{"compound": "MoOCl₄* on the Mo/N-terminated β-Mo₂N(001) surface", "method": "rev-vdW-DF2", "remark": "some starts fell apart, so it may be short-lived", "shortest bond from adsorbate Mo to surface Mo [Å]": 2.87, "shortest bond from adsorbate Cl to surface Mo [Å]": 2.42, "shortest bond from adsorbate O to surface Mo [Å]": 2.00, "longest Mo-Cl bond length within the adsorbate [Å]": 2.58, "Mo-O bond length within the adsorbate [Å]": 1.81}